- RaCaGe in P4/nmm: DFT (r2SCAN) hull distance 0.0 meV atom⁻¹, E_coh per atom 3.12 eV atom⁻¹, calculated density 5.25 g/cm3, heat of formation with spin-orbit effects included -0.649 eV atom⁻¹